First-principles data

According to r2SCAN, a P interstitial defect (P_i) in WC (#187) (minimum-energy configuration, P_C plus kicked-out C, P coordination 6 W + 9 C, off-lattice host C, μ_P from PH3 (reactant) and H2 (product)) (remark: not checked against measurements; the small cell strains the interstitial, raising its energy) has a solution energy E_sol excluding zero-point energy of 6.03 eV and a ZPE-corrected solution energy of 5.88 eV.
At the HSE06 ΔSCF level, a Si atom (bonded to 1 H at 1.68 Å and 4 Si at 2.35 to 2.51 Å; bonded to the added H; 7.8 Å into the Si from the other interface) at interstitial H (charge -1; 8.8 Å into the Si from the interface) in a stack of SiO2/Si(001) stack under +1.5% biaxial strain (tensile) (remark: atoms' shifts narrowly missed their lab check; one small model of the interface; the frozen core made Si's shifts 12% too large in test molecules) shows a ΔBE (Si 2p, same atom, with defect minus without) of -0.46 eV.
According to PBE0-D3(BJ) on r2SCAN+rVV10 geometries, the reaction Zn-O + HBr → Zn-Br + H-O of one molecule with one Zn-O bond in glassy InGaZnO4 (at one 1.97 Å bond picked for a low product, with the attacked Zn bonded to 4 O, and the leaving O to 2 Zn and 2 In at angles of 84°, 113° and 166° to the bond) (remark: a learned potential made the glass) has a calculated supercell bandgap at the Γ point prior to insertion of the molecule of 3.34 eV.
According to RPBE//r2SCAN+rVV10, the reaction Fe* + 3 F* + 2 Sn(acac)2(g) → Fe vacancy + FeF(acac)2(g) + 2 SnF(acac)(g) at a top Fe atom (originally bonded to 5 F) on FeF3(01-12) at its fivefold site (1.33 nm² cell) (remark: r2SCAN+rVV10 missed its lab check on which materials etch) has a total reaction energy per atom removed of 0.83 eV.
At the ωB97M-V without VV10//ωB97X-D3(BJ) level, gaseous Cr(CO)4(PH3) (name: tetracarbonyl(phosphine)chromium) (remark: not checked against measurements) shows a static isotropic electronic polarizability α_iso of 18.8 Å3.
According to RPBE//r2SCAN+rVV10, the reaction Zr(HCOO)4* → Zr vacancy + Zr(HCOO)4(g) at a top Zr atom (originally bonded to 6 F; already out on the surface, 6.4 Å from its lattice site) on fluorinated (-111) facet of m-ZrO2 carrying 18.0 F per square nanometre (restructured surface, 1.33 nm² supercell) (remark: not checked against measurements; the last uptake includes an O atom's return to its site; the surface has many rebuilt forms, and lower ones may exist; the surface is metastable, as it has a lower form) has an E_des of the etch product of 0.81 eV.
According to HSE06 on r2SCAN geometries, an H atom (neighbours Ga at 1.57 Å (which has 3 O); nearest O at 2.66 and 2.69 Å) at an O vacancy holding one H (charge +1; as H on metal; the missing O was bonded to 1 In and 2 Ga; nearest metals Ga at 1.9 Å, In at 2.3 Å, Ga at 2.8 Å, In at 3.5 Å and In at 3.6 Å) in amorphous InGaO_x (In/Ga = 1/1) (remark: such values missed their lab check, which had only other elements; a learned potential made the glass) has a C_Q(²H) of 0.079 MHz and a quadrupole asymmetry parameter η of 0.06.
According to PBE0-D3(BJ)//ωB97X-D3(BJ), the gas-phase ligand exchange Sb(N(CH3)2)3 + AlH3 → SbH(N(CH3)2)2 + AlH2(N(CH3)2) (remark: not checked against measurements) has an enthalpy of reaction at 298 K of -84.7 kJ/mol.
At the RPBE//rev-vdW-DF2 level, N2O* dissociation to NO* and N* on Rh(111) with 1.9 preadsorbed methylcyclopentadienyl groups per nm² (1.57 nm² of surface per periodic cell) (remark: the reactant is unbound in this method, so this means little) shows an activation energy (E_a) relative to the adsorbed reactant state of 0.56 eV.
At the r2SCAN level, Si on Ga's site with added H near the interface of Si3N4 on the polar faces of Al0.25Ga0.75N (cation-polar (0001) Al0.25Ga0.75N/Si3N4 interface #1, site 3.2 Å into Al0.25Ga0.75N) (remark: one site in one model; the passivant doesn't stay bonded at the defect; its depth differs with its charge; the same calculation in HSE06 missed its lab check) shows a +2/+1 trap level above the Al0.25Ga0.75N valence band edge of 2.07 eV and a +1/0 trap level above the Al0.25Ga0.75N valence band edge of 2.22 eV.
According to LAK ΔSCF on r2SCAN geometries, a Zn atom (neighbours O at 1.96, 2.00 and 2.03 Å; H at 1.64 Å; nearest metal Zn at 2.92 Å; 1.64 Å from the defect) at two interstitial H from a split H2 (charge 0; as one H on metal and a hydroxyl; the metals nearest to either H are Zn at 1.6 Å, Zn at 1.7 Å, In at 2.6 Å, Zn at 2.6 Å and In at 2.6 Å) in amorphous InZnO_x (In/Zn = 2/1) (remark: not checked against measurements; a learned potential made the glass) has a Zn 2p XPS binding energy shift vs. the mean over Zn atoms in the defect-free film of 0.43 eV.
According to ωB97M-V/SMD//B3LYP-D4, HF2⁻-induced Si–C bond scission in Si(CH3)(OH)2–CH3 (low-k OSG cluster model) in aqueous solution (3 additional explicit water molecules, 1 M etchant, associative mechanism) (remark: this method missed its lab check) has a ΔG‡ at 25 °C (maximum rise in G from the reactants or any prior minimum) of 151.8 kJ/mol, a common logarithm of the transition-state theory (TST) rate per bond per second in 1 molar etchant at 25 °C of -13.8 and a base-10 logarithm of the second-order rate constant per bond in L/(mol·s) from the Eyring equation at 25 °C and infinite dilution of -13.8.
According to HSE06, the Al–C complex (Al_B–C_B) in h-BN (#194) (charge 0, S = 1/2, close to C1 site symmetry, experimental lattice parameters) has a N↑ − N↓ summed over all Al atoms of 0.02 electrons, a N↑ − N↓ summed over all B atoms of 0.29 electrons, a N↑ − N↓ summed over all C atoms of 0.54 electrons and a N↑ − N↓ summed over all N atoms of 0.16 electrons.
According to PBE0-D3(BJ)/SMD//B3LYP-D4, the Si-N bond-breaking reaction in wet etching of silicon nitride (modeled as a Si(NHSiH3)2(NH2)-NH2 cluster) by aqueous OH⁻ with N(CH3)4⁺ (associative mechanism, 3 additional explicit waters, preformed etchant complex at 1 mol/L) (remark: this method missed its lab check; in ωB97M-V/SMD it lies below a neighboring minimum, so is no barrier from that side) has a Gibbs free energy of the second transition state (H transfer) relative to the separated reactants at 25 °C of 22.1 kJ/mol.
According to PBEsol ΔSCF on r2SCAN+rVV10 geometries, a surface O atom (bonded to 3 Zr, and to Ga of the adsorbate; 1.0 Å below the adsorbate-free surface's top heavy atom) beside the adsorbed product of the step O-H* + GaMe3 → O-GaMe2* + CH4 on hydroxyl-covered monoclinic ZrO2(-111) with a bridging OH density of 4.5 × 10¹⁴ cm⁻² (at a coverage of 0.75/nm²) (remark: its lab check passed, but had no case like this; the product may have lower forms) has an O 1s binding energy (referenced to the vacuum level of the adsorbate-free surface, calibrated to one measured line) of 534.79 eV and a XPS chemical shift of O 1s from the substrate component of -0.04 eV.
At the r2SCAN+rVV10 level, one S atom on free-standing monolayer h-BN with a four-atom hole (one N and its three neighbours) whose 6 rim atoms each carry one H (placed at its deepest site) shows a distance along the surface normal from the sheet mid-plane of 1.98 Å, a S Bader charge of -0.26 e, a local moment of S in the PAW sphere of 0.00 μ_B, a d_min(guest S–sheet N) of 1.84 Å, a maximum atomic displacement Δr_max within the membrane of 0.54 Å and a net spin magnetisation of 0.00 μ_B.
At the PBEsol ΔSCF on r2SCAN+rVV10 geometries level, a surface Ta atom (bonded to H and 10 Ta, and to Ru of the adsorbate; 0.1 Å above the adsorbate-free surface's top heavy atom) beside reacted Ru(EtCp)2 (split into C14H17Ru (on Ta) and H (on Ta)) on bare Ta(110) (coverage 0.81 per nm²) (remark: its lab check passed, but had no case like this; other products may be lower) shows a binding energy of the Ta 4f7/2 photoemission line (zero at the Fermi level, calibrated using one measured line) of 22.10 eV and a XPS chemical shift of Ta 4f7/2 from the substrate component of 0.54 eV.
According to r2SCAN molecular dynamics, the recoil ejection of O from the surface of fluorinated bixbyite In2O3(111) bearing 3.4 F per nm² in bridging sites (single recoil event of 8.18 eV, O knocked outward at 0° to the surface normal, starting 1.83 Å below the highest atom, 4 O-In bonds to the substrate, 1.78 nm² supercell at 0 K) has a potential energy change at 5.48 fs of 0.48 eV, a potential energy change at 11.25 fs of 1.63 eV, a potential energy change at 16.58 fs of 3.02 eV, a potential energy change at 24.33 fs of 4.79 eV, a potential energy change at 34.35 fs of 5.68 eV and a potential energy change at 46.35 fs of 6.16 eV.
According to r2SCAN ΔSCF on r2SCAN+rVV10 geometries, a B atom (bonded to 4 H, and to Si of the surface) of intact adsorbed BH3 on Si(111):H with a single H on every topmost Si atom (at a coverage of 0.87/nm²) (remark: not checked against measurements) has a B 1s binding energy shift relative to B bonded to 3 H in gas-phase BH3 of -4.90 eV, an initial-state part of BE(B 1s) − BE(1s of B bonded to 3 H in BH3 gas) of -1.28 eV and a final-state contribution to the B 1s core-level shift relative to B bonded to 3 H in gas-phase BH3 of -3.62 eV.
At the r2SCAN+rVV10 level, a free-standing (010) film of 6 cation layers cut from antipolar orthorhombic (Pbca) HfO2 (indexed on a 10.0 × 5.2 × 5.0 Å cell, with 2 H2O taken up on each face per 50 Å² cell) (remark: not checked against measurements; the bare film is only metastable; sensitive to the arrangement of H) shows a change in ionization potential relative to the bare film (from the bulk VBM, averaged over both surfaces) of -2.08 eV.
At the r2SCAN level, Na solute in TaN (#187) (chemical-potential range limited by precipitation of the pure elements or by vacancies forming spontaneously, without other compounds as competing phases) (remark: not checked against measurements; a structure wasn't relaxed in its final electronic state) shows an activation energy for interstitial diffusion at equilibrium under Ta-rich conditions, referenced to the most stable site of 10.28 eV and an activation energy for interstitial diffusion at equilibrium under N-rich conditions, referenced to the most stable site of 12.93 eV.
At the binary-encounter-Bethe (BEB) theory on G0W0 levels//ωB97X-D3(BJ) level, gaseous Zn(Me-amd)2 (name: bis(N,N'-dimethylacetamidinato)zinc) (remark: not checked against measurements) shows an electron kinetic energy at the ionisation cross-section peak (E_peak) of 79 eV.
At the harmonic transition-state theory on RPBE//rev-vdW-DF2 level, the decomposition of NiCl2* to NiCl* + Cl* on the Al/Ni termination of NiAl(110) in the presence of preadsorbed aluminum (12.8 atoms/nm²) (0.94 nm² of surface per periodic cell) (remark: it may split as it lands) shows a log10 of the forward rate constant in s⁻¹ at 200 °C of 5.5, a log10 of the forward rate constant in s⁻¹ at 300 °C of 6.7 and a log10 of the forward rate constant in s⁻¹ at 400 °C of 7.6.
At the PBEsol on HSE06 geometries level, Sn on the Hf site (Sn_Hf) in zircon-type HfSiO4 (charge -1, spin 1/2, about D2d symmetry, nucleus: Sn with 8 O at 2.20 to 2.40 Å, part of the defect and with the most spin) (remark: this charge is never the stable one) shows a Voronoi spin population of the atom of 0.404 electrons.